First-principles data

formula, symmetry, system, method, remark, result
gaseous YCp⁺, -, "doublet, cation of: (cyclopentadienyl)yttrium", ωB97X-D3(BJ), -, center-to-ligand Y-C separation 2.521 Å
a-InGaZnO (In:Ga:Zn = 2:1:1), -, "In atom (neighbours O at 2.12, 2.16, 2.20 and 2.27 Å; nearest metal Ga at 3.18 Å; 2.02 Å from the defect) with the most spin in its sphere at an O vacancy (charge +1; the missing O was bonded to 2 In and 1 Ga; nearest metals In at 2.0 Å, In at 2.1 Å, Ga at 2.8 Å, Zn at 3.7 Å and Ga at 3.8 Å)", r²SCAN, a learned potential made the glass; this form is never the stable one in HSE06, s-projected atomic spin population (PAW sphere) 0.132 electrons; p spin population ρp inside the atom's PAW sphere 0.089 electrons; local d spin magnetization in the PAW sphere 0.000 electrons
"Al(NMe2)3 adsorbed on Si(100)-(2×1), with one H on each dimer atom", -, "coverage 0.85 per nm², intact", rev-vdW-DF2//r²SCAN+rVV10, "not checked against measurements; counts from the monomer, though the vapour can be largely dimers; at best metastable, as a reacted form is lower in r2SCAN+rVV10", adsorption energy (negative if bound) -0.62 eV
aqueous cleavage of the Si-O bond of SiH2(OH)-OSiH3 (a cluster model of hydrogen silsesquioxane) by acid hydrolysis with H3O⁺, -, "3 further explicit waters, etchant at 1 mol/L, associative path", ωB97M-V/SMD//B3LYP-D4, "this method missed its lab check; in ωB97M-V/SMD it lies below a neighboring minimum, so is no barrier from that side; probably too high, as the hydronium must stay beside the bond", "ΔG‡(TS1) vs. separated reactants (Si–O formation + H transfer, 25 °C) 78.8 kJ mol⁻¹; ΔG(TS2, Si–O cleavage + H transfer) vs. separated reactants at 25 °C 76.8 kJ mol⁻¹"
cleavage of the Ga–P bond by aqueous OH⁻ in the GaCl2(H2O)-PH2 cluster model of GaP, -, "3 further explicit waters, etchant at 1 mol/L, an alternative to the lowest path found, hydrolysis", PBE0-D3(BJ)/SMD//B3LYP-D4, "this method missed its lab check; the metal has fewer neighbors than in many solids, so may react far more easily than its film; the metal may hold too few waters; ωB97M-V's barriers on metals are below measured ones", "overall free-energy barrier ΔG‡ (25 °C, largest climb from the reactants or any earlier minimum) 101.1 kJ mol⁻¹"
gas-phase dissociation MgCl(NEt2) → Mg(NEt2) + Cl, -, -, PBE0-D3(BJ)//ωB97X-D3(BJ), not checked against measurements, BDE at 0 K 4.79 eV
elementary step P(CH3)3* → P(CH3)2* + CH3* on θ-CuAl2(001) with Al termination, -, -, RPBE//rev-vdW-DF2, -, Ea from the adsorbed reactant 1.74 eV; saddle-point energy with respect to the gaseous reactant 1.24 eV
decomposition of surface-bound CH3C(CH)CH3 to surface-bound CH3C(C)CH3 and hydrogen adatom on Ru(10-11), -, -, rev-vdW-DF2, -, "transition-state C–H bond length for the bond being broken 1.56 Å; ν‡ (magnitude of the imaginary frequency, fixed slab) 778 cm-1; net adsorbate charge at the transition state from Bader analysis -0.43 e; ΔE_ZPE‡ for the forward reaction -0.08 eV"
amorphous Si3N4 with 4.3 NH2 and 4.3 NH per nm², -, "reaction [C4H10O3Si]H* + MoO2Cl2 → [C4H10O3Si]MoO2Cl* + HCl at a full inhibitor layer of butyltrihydroxysilane (bound by Si(nBu)(OH)3 + NH2* → SiC4H11O3* + NH3; 3.4 per nm²), 1.16 nm² cell, gas at 10 Pa", transition-state theory on HSE06-D3(BJ)//r²SCAN+rVV10, not checked against measurements; an unconfirmed saddle; its edge-sharing tetrahedra may be unusually reactive; one patch of a glass that a learned potential made; the slab has a lower form; with estimated vibrations, Arrhenius activation energy referenced to the adsorbed state at 400 °C 0.67 eV; log10(k/s⁻¹) from the adsorbed state at 400 °C 8.2; log10 of the reaction probability per surface collision at 400 °C -5.5
4H-silicon carbide, "P6_3mc, hexagonal", "carbon–nitrogen complex (C_Si–N_C), 4H polytype, charge +1, on the Si site with 4 C at 1.88 to 1.89 Å and the C site with 4 Si at 1.88 to 1.90 Å, atom: C with 3 C at 1.53 Å, part of the defect", HSE06 ΔSCF on r²SCAN geometries, such values missed their lab check, C 1s core-level binding energy shift relative to the average over C sites in the perfect crystal 4.13 eV
gas-phase reaction Hf(CH3O)(MeCp)2(CH3) + cyclo[NHSiH2NHSiH2] → Hf(NHSiH2NHSiH2OCH3)(MeCp)2(CH3), -, second reactant: a molecular model of a silazane ring of two Si; surface modeled: silicon nitride, PW6B95-D3(BJ)//ωB97X-D3(BJ), not checked against measurements; a structure keeps a stray imaginary mode, "TS enthalpy at 298 K relative to separated reactants (singlet pathway, step 2 of 2) -69.2 kJ mol⁻¹"
perovskite SrHfO3 with 1 Sr replaced by Mg in a supercell of 8 formula units, -, "stress-free, space group Pm", r²SCAN+rVV10, not checked against measurements, maximum atomic displacement of O relative to its ideal position 0.75 Å
CH2C adsorbed on Si-terminated Mo5Si3(110), -, -, optB88-vdW//rev-vdW-DF2, the same calculation in rev-vdW-DF2 missed its lab check, reaction energy of formation from gaseous CH4 and gaseous H2 1.94 eV
CH2N(ads) → HCN(ads) + H(ads) on Si-terminated NbSi2(10-12), -, -, RPBE//rev-vdW-DF2, not checked against measurements; the surface itself rearranges, reaction energy with each species adsorbed separately 0.10 eV
the aqueous cleavage of the B-O bond of [B(OH)3-OSiH3]⁻ (a cluster model of borosilicate glass) by F⁻, -, "3 further explicit waters, etchant at 1 mol/L, dissociative path", ωB97M-V/SMD//B3LYP-D4, this method missed its lab check; continuum solvation is poor at so high a charge, "overall free-energy barrier ΔG‡ (25 °C, largest climb from the reactants or any earlier minimum) 60.9 kJ mol⁻¹; log10 k (Eyring, per bond, k in s⁻¹, 25 °C, 1 M etchant) 2.1; Eyring log(k2/M⁻¹ s⁻¹) per bond at 25 °C and infinite dilution 2.1"
gas-phase dissociative electron attachment e⁻ + Pt(MeCp)Me2 → Pt(MeCp)Me⁻ (rearranged) + CH3, -, -, PBE0-D3(BJ)//ωB97X-D3(BJ), not checked against measurements, minimum energy thermochemically required for the reaction at 0 K 1.08 eV
SiCl4 adsorbed on the Ir(111)(2×2)-O surface with O in fcc hollows at 1/4 ML, -, "coverage 0.98 per nm², intact", vdW-DF2, "not checked against measurements; at best metastable, as a reacted form is lower in r2SCAN+rVV10", adsorption energy (negative if bound) -0.46 eV
isolated neutral S–Re atom pair, -, "lowest electronic state found, the interaction energy over the bare nuclei's repulsion", scalar-relativistic r²SCAN, "not checked against measurements; lacks spin-orbit coupling, which matters here", ratio of the interatomic potential to the unscreened nuclear Coulomb repulsion at 1 Å 0.00721; ratio of the interatomic potential to the unscreened nuclear Coulomb repulsion at 1.1 Å 0.00495; ratio of the interatomic potential to the unscreened nuclear Coulomb repulsion at 1.2 Å 0.00338; ratio of the interatomic potential to the unscreened nuclear Coulomb repulsion at 1.3 Å 0.00218; ratio of the interatomic potential to the unscreened nuclear Coulomb repulsion at 1.4 Å 0.00131; ratio of the interatomic potential to the unscreened nuclear Coulomb repulsion at 1.5 Å 0.000695
gaseous SnCp(OH)⁻, -, "doublet, rearranged, anion of: (cyclopentadienyl)(hydroxo)tin", ωB97X-D3(BJ), -, Hirshfeld charge on Sn -0.03 e; Hirshfeld spin population on the Sn atom 0.84
gas-phase reaction Pt(CO)3(NMe3) → Pt(CO)2(NMe3) + CO, -, -, ωB97M-V//PBE0-D3(BJ), not checked against measurements, ΔH_diss(298 K) of the bond 58.9 kJ mol⁻¹; Gibbs free energy of reaction at 298 K and 1 bar 11 kJ mol⁻¹; Gibbs free energy of reaction at 500 K and 1 bar -24 kJ mol⁻¹; Gibbs free energy of reaction at 700 K and 1 bar -58 kJ mol⁻¹
H interstitial in low-density amorphous InGaZnO4 (5.24 g/cm³), -, 168-atom sample no. 5, HSE06 + transition-state theory with r²SCAN prefactors, "a learned potential made the glass; the activation energy is too high, to judge by measurements", "activation energy for defect diffusion (charge +1, 100–400 °C) 1.01 eV; log D0 (base 10, D0 in cm²/s) from the Arrhenius relation D = D0 exp(-Ea/kT), q = +1, 100 to 400 °C -2.1"
polar orthorhombic (Pca21) ZrO2 with Al on 6.25% of the cation sites and compensating vacancies on 1.56% of the O sites, -, "clamped to the polar phase's (111) plane at +1% biaxial strain, in its own lowest orientation, one quasi-random Zr30Al2O63 cell", r²SCAN+rVV10, not checked against measurements, total energy difference with respect to the Pca2_1 ferroelectric film 0.0 meV per formula unit
hydroxylated (101) face of α-cristobalite (SiO2) bearing 4.9 Q³ silanols per nm², -, "etch step (*O)3HfF + H2O(g) → (*O)2HfF(OH)···*OH (H2O adding across the Hf-O back bond; Hf in place of the reacting Si atom), 1.63 nm² cell", transition-state theory on r²SCAN+rVV10, this method missed its lab check on barriers, "base-10 logarithm of the reaction rate in s⁻¹ per unoccupied site, starting from the gaseous reactant at 1 Torr and 600 °C 4.3; log10(k/s⁻¹) for barrier crossing from the adsorbed state at 25 °C 0.8; log10(k/s⁻¹) for barrier crossing from the adsorbed state at 250 °C 6.1; log10(k/s⁻¹) for barrier crossing from the adsorbed state at 600 °C 8.9"
baddeleyite-type TiO2 with 6 Zr for Ti in 8 formula units, -, "one quasi-random cell, stress-free, space group P1", HSE06 on r²SCAN+rVV10 geometries, not checked against measurements; the baddeleyite-type cell's phonons weren't tested, calculated VBM–CBM gap 4.5 eV